DFT results

Within r2SCAN, an H atom (of a hydroxyl; nearest O at 1.006 and 1.58 Å; its O has Ga at 1.82 Å (which has 4 O), In at 2.24 Å (6 O)) at interstitial H (charge -1; as a hydroxyl; nearest metals Ga at 2.4 Å, In at 2.5 Å, In at 2.6 Å, In at 2.8 Å and Ga at 3.0 Å) in low-density non-crystalline InGaZnO4 (mass density 4.75 g/cm³) (remark: such values missed their lab check, which had only other elements; a learned potential made the glass; it may ionize in a larger cell; metals trap two of the electrons, and in HSE06 such forms are almost never as stable as charge +1) is found to have a quadrupole coupling C_Q of ²H of 0.171 MHz and a field-gradient asymmetry η of 0.06.